{"compound": "interstitial N atom in the vicinity of the a-HfO₂/a-In₃GaZn₂O₈ interface", "system": "0.6 Å into the amorphous In3GaZn2O8 from interface 2, bonded to 2 O at charge +3, bonded to 2 Hf + 1 In + 1 O at charge -1", "method": "HSE06", "remark": "one site in one model; the glass itself may hold the carrier; includes a wider rearrangement of the stack; not converged with the cell's size; this method missed its lab check; includes rebonding", "unrelaxed trap level (0 → +1, initial-state geometry) above the valence band top of amorphous In₃GaZn₂O₈ [eV]": 0.47, "relaxation energy after the vertical transition from charge 0 to +1 [eV]": 1.59, "mass-weighted displacement ΔQ between charge states +1 and 0 [amu^½ Å]": 28.9}